DFT results

Compound; Space group; Method; Remark; ΔH_f [eV per atom]
Co2Pt2CuAl; #99; OFR2; -; -0.2
Zr5Ag; P4/mmm; DFT-HSE06; doubtful: it includes the strain energy of another functional's geometry; 0.0